Computed values

crystal  symmetry  case  lab value  functional  remark  result
triclinic Cu₁₀Sn₅Te₁₄I  No. 1  -  -  r²SCAN  -  unit cell dimension a 9.711 angstrom; b 9.768 angstrom; lattice parameter c 10.62 angstrom
tetragonal Fr₂ZnF₅  No. 123  neutral fluorine-site vacancy (V_F) (5-fold site), 32-atom supercell, referenced to the pure elements  -  r²SCAN  -  E_form 0.50 eV
hexagonal Mn₃Ge  No. 194  (10-11)-oriented surface, 15.0 Å thin film  bulk Mn3Ge (phase not stated): band gap = 0 eV (a metal, no gap)  HISS  -  calculated band gap Eg 0.00 eV
monoclinic Bi₂In₂Te₅S  No. 6  -  -  rVV10  -  ω_max(Γ) of the simulation cell 202.3 cm-1; mixing enthalpy with respect to R3m BiInS₃ and R3m BiInTe₃ 15.58 meV per atom
orthorhombic LuCuO₃  No. 62  -  -  MACE-MPA-0 (machine-learned potential)  without LO-TO splitting  top zone-centre optical mode 593 cm-1
RbSO4F  P-1  N substituting for O (site 4 of 4), 1 in 16  -  optPBE-vdW  doubtful: it includes the strain energy of another functional's geometry  substitutional energy 2.22 eV
Pd7Ag2  P-31m  (10-11) surface, 10.6 Å film  -  EAM (force field)  -  surface energy 1.58 J m⁻²
LaFAt2  R3m  sheet, 3 layers  -  TM  doubtful: the result may have an error that comes from the set-up or the analysis  IP 5.73 eV
polar orthorhombic hafnia  No. 29  substitutional hydrogen impurity at the oxygen site (H_O) (4-fold site), 12.5% H doping  -  HSE  doubtful: the result may have an error that comes from the set-up or the analysis  average distance from the impurity site to the 4 nearest atoms 2.192 angstrom
hexagonal SrPt₂Ge  No. 194  (10-10)-oriented surface, 3.8 Å thin film  -  HSE  doubtful  density of states within about 0.2 eV of the Fermi energy 0.596 states/eV per atom
tetragonal Ti₅Ga₁₁  No. 99  -  -  MS-PBEl  -  density of states within about 0.4 eV of the Fermi energy 0.376 states/eV per atom
alpha-TiAu  -  -  -  HSE  -  density of states within about 0.4 eV of the Fermi energy 0.388 states/eV per atom
In6GaP6Sb  Cm  neutral Sb-on-In antisite (site 6 of 6), 42-atom cell, from the pure elements  -  GGA-PBEsol  doubtful: it relaxed to a cell whose proportions differ from the given one's by over 8%  E_form 2.05 eV
ceria (cerium dioxide)  No. 225  substitutional silicon impurity at the oxygen site (Si_O), 1 in every 32 substituted  -  r²SCAN  -  net spin magnetization integrated over the cell 4 Bohr magnetons; max. atomic spin moment ms 0.349 Bohr magnetons
tetragonal Ra₂TeF₂  No. 139  substitutional arsenic impurity at the tellurium site (As_Te), 1 in every 5 substituted  -  r²SCAN+D3(BJ)-ATM  doubtful: the cell's symmetry or starting geometry may have kept it from a lower structure  substitutional energy 2.74 eV
trigonal Ag₂Al₇  No. 162  (11-20)-oriented surface, 10.2 Å thin film  -  GGA-PBEsol  -  surface energy 1.04 J m⁻²